DFT results

With transition-state theory on optB88-vdW//r²SCAN+rVV10, we obtain for H2 adsorbed on methylated amorphous SiO2 (a model of SiOCH), with 2.8 Si-CH3 and 1.4 OH per nm², carrying the product of O-H* + Ru(dmbd)(CO)3 → O-Ru(CO)3(dmbd·H)* (1.45 nm² cell, gas at 10 Pa) (remark: not checked against measurements; one patch of a glass that a learned potential made; the slab may have a lower form) a log10 of the equilibrium fractional coverage by the intact molecule, ignoring reactions (250 °C) of -7.2.